DFT results

Al(111) with its terrace covered by 3.6 Br per nm², etch step *AlBr + *Br → AlBr2(g) (the Al is an adatom, and takes Br from the terrace), A = 1.10 nm² per surface cell / r2SCAN+rVV10 (remark: not checked against measurements; another form of the site takes a further ligand with no barrier; the saddle may be that of another motion) / activation barrier (from the start of the path): 0.08 eV / reverse barrier (from the adsorbed products): 0.45 eV
otherwise H-passivated 4H-SiC(000-1) surface with bilayer-high steps, reaction SiCl2(g) + CH3* → CH2(SiHCl2)* (insertion in a surface bond) at a surface Si atom at a step's edge, neighbouring Si site occupied by H, cell area 2.62 nm² / ωB97M-V//r2SCAN+rVV10 with a CCSD(T) cluster correction (remark: not checked against measurements) / activation barrier (from the adsorbed state): 2.19 eV / transition-state energy (relative to the separated reactants): 1.61 eV / reverse barrier: 3.49 eV / overall barrier (largest rise from any state to a later one): 2.19 eV
CuCl (110) surface, ligand transfer Cl* + H(Me2amd) → Me2amd* + HCl (Me2amd = N,N'-dimethylacetamidinate), which hands Me2amd to a top Cu atom (originally bonded to 3 Cl), A = 1.60 nm² per surface cell / HSE06-D3(BJ)//r2SCAN+rVV10 (remark: r2SCAN+rVV10 missed its lab check on barriers; a higher saddle may lie on the way; the whole slab distorted, so it may not be the real surface) / activation barrier (from the adsorbed state): 1.85 eV / transition-state energy (relative to the separated reactants): 0.52 eV / reverse barrier (from an intermediate): 0.34 eV
bare copper(111), reaction HfCp(NMe2)3 → Hf(NMe2)3* + C5H5* (HfCp(NMe2)3 = (cyclopentadienyl)tris(dimethylamido)hafnium), slab cell with a surface area of 0.88 nm² / optB88-vdW//r2SCAN+rVV10 (remark: r2SCAN+rVV10 missed its lab check on barriers; a lower path may exist; crowded by its periodic images) / activation barrier (from the adsorbed state): 1.05 eV / transition-state energy (relative to the separated reactants): 0.04 eV
fluorinated wurtzite ZnO(10-10) with 11.9 F/nm², ligand transfer F* + In(CH3)3 → CH3* + InF(CH3)2, which hands CH3 to a top Zn atom (originally bonded to 4 F and 1 O), A = 1.34 nm² per surface cell / HSE06-D3(BJ)//r2SCAN+rVV10 (remark: r2SCAN+rVV10 missed its lab check on barriers; a higher saddle may lie on the way; the barrier may be largely the molecule's release from another site; the surface is metastable, as it has a lower form) / activation barrier (from the adsorbed state): 0.29 eV / transition-state energy (relative to the separated reactants): -0.59 eV / reverse barrier (from the adsorbed products): 0.64 eV / overall barrier (largest rise from any state to a later one, desorption included): 1.55 eV
otherwise H-passivated Si(001)-2×1 surface with rebonded SB steps, reaction GeH4(g) → GeH3* + H* (dissociative adsorption; GeH3 goes to the Ge atom and H to the Si atom) at two neighbouring rebonded atoms at a step's foot (bare Si and bare Ge), lateral cell area of 4.73 nm² / rev-vdW-DF2//r2SCAN+rVV10 (remark: r2SCAN+rVV10 missed its lab check on barriers) / activation barrier (from the adsorbed state): 0.12 eV / transition-state energy (relative to the separated reactants): -0.44 eV / reverse barrier: 1.89 eV
MgCl2(10-14), ligand transfer Cl* + Hhfac → hfac* + HCl, which hands hfac to a top Mg atom (originally bonded to 5 Cl), 1.56 nm² cell / RPBE//r2SCAN+rVV10 (remark: r2SCAN+rVV10 missed its lab check on barriers; a higher saddle may lie on the way; a lower path may exist; the barrier may be largely the molecule's release from another site; the saddle may be that of another motion) / activation barrier (from the adsorbed state): 0.53 eV / transition-state energy (relative to the separated reactants): 0.71 eV / reverse barrier (from the adsorbed products): 0.05 eV / overall barrier (largest rise from any state to a later one, desorption included): 0.71 eV
α-quartz SiO2(0001) with 9.7 geminal silanols per nm², etch step (*O)SiF3 + COF2(g) → *OCOF + SiF4(g) (COF2 breaking the last Si-O back bond; once the site has reacted with 1 HF), 1.44 nm² cell / HSE06-D3(BJ)//r2SCAN+rVV10 (remark: r2SCAN+rVV10 missed its lab check on barriers) / activation barrier (from the adsorbed state): 3.04 eV / transition-state energy (relative to the separated reactants): 2.83 eV / reverse barrier (from the adsorbed products): 2.84 eV
a-InGaZnO4 surface, OH coverage 6.9 nm⁻², reaction O-H* + O-SiH2Cl* → (O)2SiH2* + HCl (later ligand exchange; following O-H* + SiH2Cl2 → O-SiH2Cl* + HCl; the grafted Si is bonded to one O of the surface), lateral cell area of 1.16 nm² / r2SCAN+rVV10 (remark: this method missed its lab check on barriers; may be largely strain; one patch of a glass that a learned potential made) / activation barrier: 0.63 eV / reverse barrier (from an intermediate): 0.80 eV / overall barrier (largest rise from any state to a later one, desorption included): 0.67 eV
Si(111), with one F on each top Si atom, etch step ClF3(g) → ClF (near the surface, with no covalent bond to it) + 2 F (together on the site's own Si), with the surface's Si-Si (the named bond) parted (the first reaction of ClF3 near the Si-Si back bond of (*Si)3SiF), 1.15 nm² cell / RPBE//r2SCAN+rVV10 (remark: r2SCAN+rVV10 missed its lab check on barriers; a structure isn't fully relaxed; another bond may react more easily) / activation barrier (from the adsorbed state): 0.17 eV / transition-state energy (relative to the separated reactants): 0.60 eV / reverse barrier: 3.80 eV / overall barrier (largest rise from any state to a later one): 0.60 eV
Mo(110), with half a layer of O in threefold hollows (2×1), reaction H2 → H* + H* (on the surface's metal atoms), 1.12 nm² cell / optB88-vdW//r2SCAN+rVV10 (remark: r2SCAN+rVV10 missed its lab check on barriers) / activation barrier (from the adsorbed state): 0.07 eV / transition-state energy (relative to the separated reactants): 0.09 eV
TiN (100), bare, reaction Mo(PhEt)2 → C16H19Mo* + H* (by C-H scission, on the surface's metal atoms; Mo(PhEt)2 = bis(ethylbenzene)molybdenum), slab cell with a surface area of 1.16 nm² / rev-vdW-DF2//r2SCAN+rVV10 (remark: r2SCAN+rVV10 missed its lab check on barriers; crowded by its periodic images) / activation barrier (from the adsorbed state): 1.20 eV
bare In0.5Ga0.5P(110) surface, reaction Ga(CH3)3(g) → Ga(CH3)2* + CH3* (dissociative adsorption; Ga(CH3)2 goes to the P atom and CH3 to the Ga atom) at two bonded surface atoms (bare Ga and bare P), lateral cell area of 1.36 nm² / r2SCAN+rVV10 (remark: this method missed its lab check on barriers; a lower path may exist; no saddle was found; one random arrangement of the alloy) / activation barrier (from the start of the path): 0.00 eV
amorphous Si3N4 surface with 4.3 NH2 nm⁻² and 4.3 NH nm⁻², reaction N-H* + RuCp2 → N-Ru(C5H5)* + CpH (RuCp2 = bis(cyclopentadienyl)ruthenium), slab cell with a surface area of 1.16 nm² / ωB97M-V//r2SCAN+rVV10 (remark: r2SCAN+rVV10 missed its lab check on barriers; its edge-sharing tetrahedra may be unusually reactive; one patch of a glass that a learned potential made; the slab has a lower form) / activation barrier (from the adsorbed state): 3.02 eV / transition-state energy (relative to the separated reactants): 2.13 eV
NiAl(110) with a terrace Cl coverage of 1.1 nm⁻², etch step *Al + *Cl → AlCl(g) (the Al is an adatom, and takes Cl from the terrace), A = 0.92 nm² per surface cell / RPBE//r2SCAN+rVV10 (remark: not checked against measurements; a higher saddle may lie on the way) / activation barrier: -0.02 eV / reverse barrier (from the adsorbed products): 1.50 eV / overall barrier (largest rise from any state to a later one, desorption included): 1.97 eV
bare (100) facet of MgO, ligand transfer O* + Hhfac → O-H* + hfac*, which hands hfac to a top Mg atom (originally bonded to 5 O), A = 1.41 nm² per surface cell / r2SCAN+rVV10 (remark: not checked against measurements; no saddle was found) / activation barrier (from the start of the path): 0.00 eV
Cu2O(100) with 5.6 bridging OH per 100 Å² (model for the native oxide on copper), reaction Ru(dmpd)2 → C14H21Ru* + H* (by C-H scission; Ru(dmpd)2 = bis(2,4-dimethylpentadienyl)ruthenium), slab cell with a surface area of 1.43 nm² / optB88-vdW//r2SCAN+rVV10 (remark: r2SCAN+rVV10 missed its lab check on barriers) / activation barrier (from the adsorbed state): 1.52 eV / transition-state energy (relative to the separated reactants): 0.51 eV
adsorbate-free W(110), reaction Br* + H* → HBr (ligand's removal by adsorbed hydrogen; following HBr → Br* + H*), lateral cell area of 1.13 nm² / RPBE//r2SCAN+rVV10 (remark: not checked against measurements; no saddle was found) / activation barrier: 2.28 eV
bare (100) facet of NiO, etch step *Ni + *OH + HCl(g) → *Ni-Cl + H2O(g) (HCl turning OH into H2O; once the site has reacted with 1 HCl), A = 1.38 nm² per surface cell / r2SCAN+rVV10 (remark: not checked against measurements; a barrierless path may exist; no Hubbard U) / activation barrier (from the adsorbed state): 0.69 eV / transition-state energy (relative to the separated reactants): 0.06 eV / reverse barrier (from the adsorbed products): 0.09 eV
a-SiOC (9 at.% C, H-free, Si42C10O64 supercell), reaction Si-O + H2O → Si-OH + H-O of one molecule with one Si-O bond, for the bond with the lowest-energy transition state found / r2SCAN on r2SCAN+rVV10 geometries (remark: barely checked against measurements; the glass is a bond-switching model; probably about 0.2 eV too low, to judge by coupled cluster on molecules) / activation barrier (from the molecule's lowest state beside the bond): 0.36 eV
a-MoO3 with 4.1 OH/nm² (Mo native oxide model), reaction Hacac → acac* + H* (by O-H scission; Hacac = acetylacetone (enol)), slab cell with a surface area of 1.46 nm² / r2SCAN+rVV10 (remark: this method missed its lab check on barriers; a structure isn't fully relaxed; one patch of a glass that a learned potential made) / activation barrier (from the adsorbed state): 0.58 eV
amorphous HfO2 with 6.7 OH per nm², reaction O-H* + SiMe3(NMe2) → O-SiMe3* + HNMe2 (SiMe3(NMe2) = (dimethylamino)trimethylsilane), 1.19 nm² cell / HSE06-D3(BJ)//r2SCAN+rVV10 (remark: r2SCAN+rVV10 missed its lab check on barriers; one patch of a glass that a learned potential made) / activation barrier (from the adsorbed state): 0.84 eV / transition-state energy (relative to the separated reactants): -0.43 eV
bare ruthenium(0001), reaction SiMe3(NEt2) → C7H18NSi* + H* (by C-H scission; SiMe3(NEt2) = (diethylamino)trimethylsilane), slab cell with a surface area of 1.01 nm² / rev-vdW-DF2//r2SCAN+rVV10 (remark: r2SCAN+rVV10 missed its lab check on barriers) / activation barrier (from the adsorbed state): 0.41 eV / transition-state energy (relative to the separated reactants): -0.56 eV
clean Ge(001)-2×1, reaction GaCl3(g) → GaCl2* + Cl* (dissociative adsorption; the two halves go to opposite ends of two neighbouring dimers) at whichever two nearby dimer atoms give the lowest path (bare Ge and bare Ge), 2.56 nm² cell / rev-vdW-DF2//r2SCAN+rVV10 (remark: r2SCAN+rVV10 missed its lab check on barriers; a higher saddle may lie on the way; a lower path may exist) / activation barrier (from the adsorbed state): 0.46 eV / transition-state energy (relative to the separated reactants): -1.52 eV